Simulation summary

With HSE06 ΔSCF on r2SCAN+rVV10 geometries, we obtain for a surface O atom (bonded to 3 Mg, and to O of the adsorbate; 2.7 Å below the adsorbate-free surface's top heavy atom) beside adsorbed atomic O on fluorinated MgO(111), with 13.1 bridging F per nm² (coverage 1.09 per nm²) (remark: its lab check passed, but had no case like this; a bond of the surface opens) an E$_B$(O 1s) (adsorbate-free surface E$_{vac}$ = 0, calibrated to one experimental line) of 538.90 eV and a XPS chemical shift of O 1s from the substrate component of 2.24 eV.

With a mean-field microkinetic model on optB88-vdW//rev-vdW-DF2 (worse than guessing on published processes), we obtain for thermal atomic layer deposition of Al$_3$Ta from sequential pulses of TaCl$_5$ and AlH$_3$(N(CH$_3$)$_3$) on the Al-terminated Al$_3$Ta(110) surface (doses: 10 Pa for 2 s then 100 Pa for 10 s, with 5 s purges) (remark: this model missed its lab check; some by-products' volatility is assumed; saturation is unsure, as dense layers rebuild the surface; the cycles deposit an excess of the co-reactant's metal, off the film's composition; the amount may depend on the film's assumed reach; the co-reactant alone keeps depositing its own metal; the outcome rests on a by-product's vapour pressure, which is very unsure) a net growth per cycle (GPC) of Al at 200 °C of 220 atoms/nm² and a net growth per cycle (GPC) of Ta at 200 °C of 16 atoms/nm².

Calculations on an O atom (bonded to 3 In and 1 Zn at 1.96 to 2.18 Å) in amorphous InGaZnO_x (In/Ga/Zn molar ratio 10/1/1) (defect-free, quenched sample 1) with HSE06 on r2SCAN geometries (remark: such values missed their lab check; a learned potential made the glass) yield a ¹⁷O quadrupolar coupling constant C_Q of 1.30 MHz.

With ωB97M-V//ωB97X-D3(BJ), we obtain for the gas-phase dissociation ZnEtI⁺ → ZnI⁺ + C2H5 (remark: not checked against measurements) a dissociation energy (T = 0 K) of 1.98 eV.

With DD-RSH-CAM, we obtain for a Ga dopant on a Te site in alpha-TeO$_2$ [P4$_1$2$_1$2] (remark: this charge state isn't settled) a nearest-neighbour distance d$_{NN}$ of Ga (neighbour: O), charge -1 of 1.80 Å, an off-centre displacement of the Ga atom at charge -1 of 0.46 Å, a nearest-neighbour distance d$_{NN}$ of Ga (neighbour: O), charge -3 of 1.79 Å and an off-centre displacement of the Ga atom at charge -3 of 0.59 Å.

With r2SCAN+rVV10//rev-vdW-DF2, we obtain for the reaction Ni(CH2CHCH2)Cp(g) + 6 SiH2Cl2(g) → NiSi2(s) + CpH(g) + 4 SiHCl3(g) + CH3CHCH2(g) + 3 H2(g) (remark: this method missed its lab check, putting depositions too far uphill) a ΔE$_{elec}$ of reaction of -2.58 eV, a ΔG at 200 °C with each gas at 1 bar of -3.44 eV, a ΔG at 300 °C with each gas at 1 bar of -3.62 eV and a ΔG at 400 °C with each gas at 1 bar of -3.80 eV.

Calculations on the gas-phase reaction ScH3 + NH3 → ScH2(NH2) + H2 with ωB97M-V//PBE0-D3(BJ) (remark: not checked against measurements; the reactants first form a complex; the barrier from the reactants' complex may be much higher) yield a Δ‡H (one step, 298 K, from separated reactants) of -70.0 kJ mol⁻¹, a ΔG^‡ at 298 K, 1 bar for one step, referenced to isolated reactants of -29 kJ mol⁻¹, a ΔG^‡ at 500 K, 1 bar for one step, referenced to isolated reactants of -2 kJ mol⁻¹ and a ΔG^‡ at 700 K, 1 bar for one step, referenced to isolated reactants of 25 kJ mol⁻¹.

Calculations on the reaction Hf-O + H2O → Hf-OH + H-O of one molecule with one Hf-O bond in HfAl$_2$O$_5$ in the amorphous state (at one 2.07 Å bond picked for a low transition state, with the attacked Hf bonded to 7 O, and the leaving O to 2 Al and 1 Hf at angles of 103° and 104° to the bond) with rev-vdW-DF2 on r2SCAN+rVV10 geometries (remark: not checked against measurements; a learned potential made the glass; other bonds change too; the search is unsure in glasses with a metal; includes a lasting rearrangement of the glass) yield a pre-reactive complex energy relative to the separated reactants (free molecule and empty glass) of -0.06 eV.

Calculations on wurtzite GaN doped with 8.33% La on the cation sites ((0001) film at +1% biaxial strain, one quasi-random Ga44La4N48 cell, uniform polarization reversal through the layered hexagonal structure) with r2SCAN+rVV10 (remark: this method missed its lab check; real films switch at far lower fields) yield an intrinsic coercive field from the maximum slope of the switching path, forward of 38.8 MV/cm and an intrinsic switching field from the maximum slope of the energy path, backward of 38.2 MV/cm.

With DFT-LDA, we obtain for rock-salt MgO with 2 Be for Mg in 16 formula units (one quasi-random cell, (001) film clamped to the lattice of TiN, space group P1) (remark: not checked against measurements) a calculated bandgap of 4.74 eV.

With LAK on r2SCAN geometries, we obtain for an O atom (bonded to 1 In and 3 Zn; 2.46 Å from the defect) at interstitial H (charge +1; as a hydroxyl; nearest metals Zn at 2.4 Å, Zn at 2.4 Å, Zn at 2.5 Å, Zn at 2.9 Å and Zn at 2.9 Å) in amorphous In-Zn oxide (In:Zn = 1:3) (remark: such values missed their lab check; a learned potential made the glass) a ¹⁷O quadrupolar coupling constant C_Q of -1.04 MHz.

Calculations on an isolated pair of neutral Sc and Ti atoms (lowest electronic state found, classical scattering by the repulsive part of the potential, by centre-of-mass energy) with scalar-relativistic r2SCAN (remark: not checked against measurements) yield a diffusion cross-section Q⁽¹⁾ at E = 100 eV of 3.20 Å², a diffusion cross-section Q⁽¹⁾ at E = 300 eV of 1.88 Å², a diffusion cross-section Q⁽¹⁾ at E = 1000 eV of 0.968 Å² and a diffusion cross-section Q⁽¹⁾ at E = 3000 eV of 0.452 Å².

Calculations on an As dopant on an O site in WO$_3$ [P2$_1$/c] (on the 4e site with 2 W neighbours at a mean 1.91 Å) with HSE06 hybrid DFT (remark: this charge state isn't settled) yield a nearest-neighbour distance d$_{NN}$ of As (neighbour: O), charge +5 of 1.83 Å and an off-centre displacement of the As atom at charge +5 of 2.55 Å.

With PBE0-D3(BJ), we obtain for the gas-phase reaction Sn(dmp)2 → Sn(dmp) + dmp (dmp: 3-dimethylaminopropyl) (remark: not checked against measurements) a DH_298 (bond dissociation enthalpy) of 251.9 kJ mol⁻¹ and a reaction entropy change at 298 K, 1 bar of 225 J/(mol K).

Calculations on diffusion of the Ru vacancy along the Σ7 (321)[-111] symmetric tilt grain boundary in CsCl-type RuAl with GGA-PBEsol (remark: not checked against measurements) yield a [-111] migration barrier of 2.29 eV, a [1-45] migration barrier of 2.29 eV, a migration barrier along the easiest direction, referenced to bulk of 0.10 eV and a migration barrier in the easiest direction minus the bulk's, plus the segregation energy of -0.95 eV.

With r2SCAN-D4/SMD//B3LYP-D4, we obtain for the nucleophilic cleavage by F⁻ of the Si–N bond in the Si(OH)$_3$-NHSiH$_3$ cluster model of Si3N4 in aqueous media (no further explicit waters, etchant at 1 mol/L, associative path) (remark: this method missed its lab check; with so few waters the separated reactants lie too high, so the etchant seems too reactive; ωB97M-V's Si-N barriers are far below those from measured etch rates) an overall free-energy barrier ΔG‡ (25 °C, largest climb from the reactants or any earlier minimum) of 71.0 kJ mol⁻¹ and a log10 of the per-bond transition state theory rate in s⁻¹ at 25 °C in 1 M etchant of 0.4.

Calculations on TiFCl → TiCl + F (gas phase) with B2GP-PLYP-D3(BJ)//ωB97X-D3(BJ) (remark: not checked against measurements) yield a BDE at 0 K of 6.42 eV.

With HSE06 hybrid DFT, we obtain for m-phase HfO$_2$ (P21/c) containing lutetium at 6.25% and niobium at 6.25% of all cations (stress-free, one quasi-random Hf28Lu2Nb2O64 cell) (remark: not checked against measurements) a calculated bandgap (counting any defect levels) of 4.62 eV.

With r2SCAN+rVV10, we obtain for a C atom (bonded to H and 2 C; one of 5 alike) of intact adsorbed aniline on bare monoclinic HfO2(001) (coverage 0.95 per nm²) (remark: the surface is metastable, as it has a lower form) a carbon–hydrogen bond length of 1.08 Å, a C-C bond distance of 1.39 Å and a vertical distance above the highest heavy atom of the adsorbate-free surface of 3.1 Å.

Calculations on the gas-phase reaction TiF$_4$(C$_2$H$_4$)⁻ (weakly bound complex) → TiF$_4$⁻ + C$_2$H$_4$ with ωB97M-V//ωB97X-D3(BJ) (remark: not checked against measurements) yield a dissociation energy (T = 0 K) of 0.16 eV.

With r2SCAN meta-GGA, we obtain for Mo at the (11-22)[1-100] symmetric tilt grain boundary in hcp Ru (substituting for Ru 2.3 Å from the boundary plane, one solute atom per 0.95 nm²) (remark: this method missed its lab check) an E$_{seg}$ relative to a substitutional site in bulk Ru (negative if bound) of -0.08 eV.

Calculations on 2L α-In$_2$Se$_3$ (AbBcA/BaCcB, tetrahedral sides outward) (under a vertical pressure of 0.5 GPa, sites lettered from the bottom, anions in capitals) with DFT-LDA (remark: not checked against measurements; a layer's own planes slip at some shifts, so it may keep its form only by symmetry) yield a VBM relative to the vacuum level above of -5.050 eV and an E$_C$ − E$_{vac}$,top of -4.620 eV.

With CCSD(T) with measured sublimation enthalpies, we obtain for the reaction 1/2 [RhCl(PF3)2]2(g) + 1/4 [AlH(CH3)2]2(g) → Rh(s) + 1/2 Al(CH3)Cl2(g) + 2 PF3(g) + 1/2 CH4(g) a ΔH$_{rxn}$(298 K) of -0.34 eV.

With PBEsol on HSE06 geometries, we obtain for a vacancy of O next to a vacancy of Ti in anatase TiO2 [I41/amd] (charge -1, spin 1/2, about Cs symmetry, nucleus: O with 3 Ti at 1.94 to 1.98 Å, 2.65 Å from the atom with the most spin, mean of 2 alike) (remark: this charge is never the stable one) a ¹⁷O hyperfine coupling (A$_{xx}$ + A$_{yy}$ + A$_{zz}$)/3 of -9.01 MHz, a ¹⁷O dipolar hyperfine coupling T (A∥ = a$_{iso}$ + 2T) of -10.9 MHz, a ¹⁷O nuclear quadrupole coupling e²Qq/h of -1.08 MHz and a local spin population from Voronoi analysis of 0.069 electrons.